First-principles data

compound & space group & case & method & remark & result \\
\hline
TiN(111) with a full NH adlayer extending the nitrogen sublattice & - & N atom (in C6H18HfN3; bonded to 2 C and Hf; accepting an H bond from N; one of 3 alike) of the adsorbed product of the step N-H* + Hf(NMe2)4 → N-Hf(NMe2)3* + HNMe2, surface concentration Γ = 1.08 nm⁻² & PBEsol ΔSCF on r2SCAN+rVV10 geometries & not checked against measurements; an idealized termination; the product may have lower forms; the hole is probably overscreened in this small cell & work-function-corrected N 1s BE shift (adsorbate-free surface Φ added) relative to N bonded to 2 C and Hf in gas-phase TDMAHf -2.49 eV \\
β-silicon nitride & P6$_3$/m, no. 176 & H in an interstitial position (H$_\text{i}$), charge -1, atom: N with 3 Si at 1.68 to 1.74 Å, 2.1 Å from the defect & r2SCAN ΔSCF & such values missed their lab check & nitrogen 1s core-electron binding energy minus its value at the same site in the defect-free lattice -1.23 eV; N 1s core-level binding energy shift relative to the average over N sites in the perfect crystal -1.13 eV; initial-state contribution to the N 1s core-level shift relative to the same site in the perfect crystal -1.17 eV; ΔE$_B$(N 1s) due to final-state effects (vs. the same site in the pristine host) -0.06 eV \\
(10-10) surface of AlN with one NH$_2$ group bound to each outermost aluminum atom and one hydrogen atom to each outermost nitrogen atom & - & N atom (in C9H24HfN3; bonded to 2 C and Hf; one of 3 alike) of the adsorbed product of the step N-H* + Hf(NEtMe)4 → N-Hf(NEtMe)3* + HNEtMe, surface concentration Γ = 1.08 nm⁻² & HSE06 ΔSCF on r2SCAN+rVV10 geometries & not checked against measurements; the product may have lower forms & N 1s CLS (reference: N bound to 2 C and 1 Hf in gas-phase TEMAHf) -1.58 eV \\
Al2O3 on Al0.25Ga0.75N(0001) & - & N atom (bonded to 3 Al at 1.77 to 1.82 Å; 0.2 Å from the defect's centre; 1.0 Å into the amorphous Al2O3 from the interface at the N face (000-1) of Al0.25Ga0.75N) at an O vacancy (charge 0; 1.1 Å into the amorphous Al2O3 from the interface at the N face (000-1) of Al0.25Ga0.75N) in a stack & PBEsol ΔSCF on HSE06 geometries & atoms' shifts narrowly missed their lab check; one small model of the interface; the glass has partly ordered; atoms move off their sites; includes this model's interface dipole & shift in the nitrogen 1s core-electron binding energy from its mean inside the pristine Al$_{0.25}$Ga$_{0.75}$N -1.56 eV; ΔE$_{init}$(N 1s) relative to the mean binding energy inside defect-free Al$_{0.25}$Ga$_{0.75}$N -1.96 eV; contribution of final-state effects to the nitrogen 1s XPS peak shift from the mean position inside the Al$_{0.25}$Ga$_{0.75}$N without the defect 0.40 eV \\
low-cristobalite SiO$_2$ (101) facet terminated by single silanols at 4.9/nm² & - & N atom (in C12H31MoN4; bonded to 2 C and Mo; N-C 1.45 Å, N-Mo 1.97 Å) of the adsorbed product of the step O-H* + Mo(NtBu)2(NMe2)2 → O-Mo(NtBu)(NHtBu)(NMe2)2*, surface concentration Γ = 0.61 nm⁻² & HSE06 ΔSCF on r2SCAN+rVV10 geometries & not checked against measurements; the product may have lower forms & core-level N 1s binding-energy shift (relative to N bonded to 2 C and Mo in gaseous Mo(NtBu)2(NMe2)2) 0.35 eV \\
pristine surface of amorphous InGaZnO$_4$ & - & N atom (in C9H17N2Zr; bonded to 2 C and Zr, and to Zn of the surface; one of 2 alike) of reacted ZrCp(NMe2)3 (split into C9H17N2Zr (on O and Zn) and C2H6N (on Ga)), surface concentration Γ = 0.86 nm⁻² & PBEsol ΔSCF on r2SCAN+rVV10 geometries & not checked against measurements; one small patch, and a learned potential made the glass; other products may be lower & N 1s XPS peak shift on the binding-energy scale, referenced to the N site bonded to 2 C and Zr in the gas-phase ZrCp(NMe2)3 precursor 1.62 eV \\
Si$_3$N$_4$/GaN(1-100) interface & - & N atom (bonded to 1 Si at 1.80 Å and 3 Ga at 1.95 to 1.99 Å; 0.7 Å into the GaN from the interface) in a stack & HSE06 ΔSCF & atoms' shifts narrowly missed their lab check; one small model of the interface & N 1s core-electron binding energy shift (ΔCEBE), with the GaN interior average set to zero 0.41 eV \\
c-boron nitride & - & B-site C (CB), charge -1, atom: N with 1 C at 1.48 Å and 3 B at 1.54 Å, 1.5 Å from the defect & PBEsol ΔSCF on r2SCAN geometries & such values missed their lab check & N 1s core-level binding energy shift from the defect-free crystal -0.19 eV \\